Simulation summary

Q: What does r2SCAN give for monoclinic KB3S5 in No. 5?
A: The average volume per atom is 21.1 A^3/atom.

Task: estimate the r2SCAN+U result for orthorhombic cesium aluminate in No. 64.
Answer: mass density 4.29 g/cc

Task: estimate the r2SCAN+rVV10 result for RbK2InAs2 in Cmce.
Answer: net magnetic moment μ 0.00 μB per atom

Q: What does r2SCAN+U give for rhombohedral MgCo2MnO6 in No. 146 (temperature: 300)?
A: The r2SCAN+U BTE 4ph share of heat-carrying phonon scattering at room temperature is 1.9 % and the r2SCAN+U BTE phonon MFP at 50% thermal conductivity accumulation at room temperature is 84.9 nm.

Q: What does Boltzmann equation in r2SCAN give for rhombohedral Mg3Zn(O2)4 in No. 148 (temperature: 300)?
A: The avg. lattice thermal conductivity (LTC) at room temperature with the r2SCAN meta-GGA is 15.0 W m⁻¹ K⁻¹, the lattice thermal conductivity along the least conductive direction at room temperature (BTE, r2SCAN) is 14.84 W m⁻¹ K⁻¹, the κL,max/κL,min at room temperature (r2SCAN, BTE) is 1.03, the mean fractional phonon linewidth at room temperature from r²SCAN Boltzmann transport calculations is 1.10 % and the r2SCAN BTE coherent share of κ_lat at room temperature is 3.00 %.

Q: What does r2SCAN+rVV10 give for orthorhombic Sr2PtAs2 in No. 36?
A: The net magnetic moment μ is 0.00 μB per atom.

Task: estimate the HSE06 result for trigonal BaSnTeO6 in No. 149.
Answer: calculated smallest valence-to-conduction band separation at the same k-point 4.68 eV

Task: estimate the r2SCAN+rVV10 result for rhombohedral BeAl5C2N3 in No. 160.
Answer: net magnetic moment μ 0.00 μB per atom